Calculated properties

| compound | symmetry | system | method | remark | substitution energy [eV] |
|---|---|---|---|---|---|
| Sn7Ir5 | I4mm | Al-for-Sn substitution (site 2 of 3), substituted fraction x = 1/21 | r²SCAN | - | -0.65 |
| La8As4PSe3 | R-3m | Y-for-La substitution (next to 3 As and 3 Se), substituted fraction x = 1/16 | r2SCAN+D3(BJ)-ATM+SOC | doubtful: it includes the strain energy of another functional's geometry | 0.28 |